First-principles data

rhombohedral Ta₂V₃W [R-3m], ε_biax = +2% in the (11-20) plane; r²SCAN (remark: doubtful: the average over energy may be far from the value at the Fermi level itself, and can even change the other way); density of states within about 0.2 eV of the Fermi level 0.493 states/eV per atom
tetragonal SrCo₄P₃ [P4/mmm]; r²SCAN; density of states within about 0.2 eV of the Fermi level 0.409 states/eV per atom
monoclinic TaSi₂ [C2/m], -2% uniaxial deformation along [001]; GGA-PBEsol; density of states within about 0.2 eV of the Fermi level 0.545 states/eV per atom; energy relative to the unstrained cell 5.267 meV/atom; uniaxial stress, positive in tension -5.103 GPa
tetragonal TiPt₇ [I4/mmm], +1% (001) biaxial strain, out-of-plane dimension fixed; vdW-DF2; density of states within about 0.2 eV of the Fermi level 0.950 states/eV per atom
orthorhombic AgCu₄Mg₃Zn [Fmm2]; r2SCAN+SOC; density of states within about 0.2 eV of the Fermi level 0.274 states/eV per atom
hexagonal Ni₅Si [P-62m]; mBEEF; density of states within about 0.2 eV of the Fermi level 1.189 states/eV per atom
rhombohedral Ta₂Cr₃Fe [R-3m]; LAK; density of states within about 0.2 eV of the Fermi level 0.588 states/eV per atom; spin polarisation near the Fermi level 20.43 %; largest spin moment on one atom 2.652 μB
1T-Nb₂CS₂; optB88-vdW; density of states within about 0.2 eV of the Fermi level 0.306 states/eV per atom
PdAg6 [R-3m]; OFR2; density of states within about 0.2 eV of the Fermi level 0.268 states/eV per atom
monoclinic Hf₂CoNi₃Si₄ [Cm], under +0.75% shear between [001] and [010]; GGA-PBEsol; density of states within about 0.2 eV of the Fermi level 0.681 states/eV per atom; energy relative to the unstrained cell 0.191 meV/atom; shear stress 0.620 GPa
Ag2SrO2 [P-3m1]; LDA; density of states within about 0.2 eV of the Fermi level 0.465 states/eV per atom
monoclinic ZrTeS₂ [Pm]; rev-vdW-DF2; density of states within about 0.2 eV of the Fermi level 0.172 states/eV per atom
monoclinic NbTe₂, ε_biax = -1% in the (100) plane; HLE17; density of states within about 0.2 eV of the Fermi level 0.472 states/eV per atom
Mg2AgAl [P63/mmc]; r²SCAN; density of states within about 0.2 eV of the Fermi level 0.262 states/eV per atom
NaGaTe2 [R-3m], on the lattice of NaScTe2; r²SCAN (remark: doubtful); density of states within about 0.2 eV of the Fermi level 0.245 states/eV per atom
tetragonal RhPdAs [P4/nmm], +1.6% uniaxial deformation along [100]; LAK; density of states within about 0.2 eV of the Fermi level 0.149 states/eV per atom
cubic MnIrCoPb [F-43m]; HSE12s; density of states within about 0.2 eV of the Fermi level 0.363 states/eV per atom; spin polarisation near the Fermi level -6.96 %; shear modulus (Hill average) 47.54 GPa; Young's modulus (Hill average) 127.0 GPa; elastic constant C11 161.6 GPa; elastic constant C12 112.6 GPa
monoclinic La₂FeRu₂Ni [C2/m]; optPBE-vdW; density of states within about 0.2 eV of the Fermi level 1.024 states/eV per atom; spin polarisation near the Fermi level -22.33 %; largest spin moment on one atom 2.421 μB
Ta3Cu5 [P4/mmm]; TASK; density of states within about 0.2 eV of the Fermi level 0.749 states/eV per atom
tetragonal Nb₂MoRu₄Ag [P4/mmm], ε_biax = -1% in the (001) plane; r²SCAN; density of states within about 0.2 eV of the Fermi level 0.799 states/eV per atom; energy relative to the unstrained cell 1.209 meV/atom; mean in-plane stress, positive in tension -0.655 GPa
cubic Cr₃Pd [Pm-3n]; MS-PBEl; density of states within about 0.2 eV of the Fermi level 1.350 states/eV per atom
tetragonal VCoGe₂ [P4/nmm], ε_biax = -0.5% in the (001) plane; r²SCAN; density of states within about 0.2 eV of the Fermi level 0.693 states/eV per atom; energy relative to the unstrained cell 0.656 meV/atom; mean in-plane stress, positive in tension -1.639 GPa
rock-salt GaTe [Fm-3m]; GGA-PBEsol; density of states within about 0.2 eV of the Fermi level 0.388 states/eV per atom; mean Fermi velocity 11.72 10⁵ m/s
tetragonal Zr₄WN₄ [I4/m]; vdW-DF-cx; density of states within about 0.2 eV of the Fermi level 0.210 states/eV per atom
tetragonal V₂PdSi₂ [P4/mbm]; r²SCAN; density of states within about 0.2 eV of the Fermi level 0.831 states/eV per atom
K2TaBr6 [Fm-3m]; MS0; density of states within about 0.2 eV of the Fermi level 0.992 states/eV per atom
cubic Li₃Sn [Fm-3m]; HSE; density of states within about 0.2 eV of the Fermi level 0.273 states/eV per atom; mean Fermi velocity 9.670 10⁵ m/s
tetragonal VPd₇Ge₂ [I4/mmm]; r²SCAN; density of states within about 0.2 eV of the Fermi level 0.454 states/eV per atom; spin polarisation near the Fermi level 29.27 %; largest spin moment on one atom 1.773 μB
orthorhombic VNi₅ [Cmmm], +3% [001] uniaxial strain, lateral dimensions fixed; AM05; density of states within about 0.2 eV of the Fermi level 1.113 states/eV per atom
monoclinic HfSnS₂Se₂ [Cm]; vdW-DF; density of states within about 0.2 eV of the Fermi level 0.170 states/eV per atom
tetragonal SrTi₂HfO₆ [P4/mmm], at a pressure of 4 GPa; LDA; density of states within about 0.2 eV of the Fermi level 0.428 states/eV per atom
tetragonal In₃Se [I4/mmm]; GGA-PBEsol; density of states within about 0.2 eV of the Fermi level 0.338 states/eV per atom; energy relative to the Imm2 structure 54.11 meV/atom